Computed values

α-quartz SiO2, defect pair of B on the Si site and P on the Si site, charge +1, spin 1/2, about C1 symmetry by HSE06 => net spin magnetization summed over all B sites -0.02 electrons, net spin magnetization summed over all O sites 1.02 electrons, net spin magnetization summed over all P sites 0.00 electrons, net spin magnetization summed over all Si sites 0.00 electrons
4H-SiC, defect pair of B on the Si site and a C monovacancy, 4H polytype, charge 0, spin 1/2, on the hexagonal site of C and the quasi-cubic site of Si, about Cs symmetry by PBEsol on HSE06 geometries => net spin magnetization summed over all B sites 0.01 electrons, net spin magnetization summed over all C sites 0.28 electrons, net spin magnetization summed over all Si sites 0.71 electrons
diamond cubic Si, defect pair of B on a lattice site and the Fe interstitial, charge +1, spin 2, about Cs symmetry by PBEsol on HSE06 geometries => net spin magnetization summed over all B sites 0.09 electrons, net spin magnetization summed over all Fe sites 2.25 electrons, net spin magnetization summed over all Si sites 1.66 electrons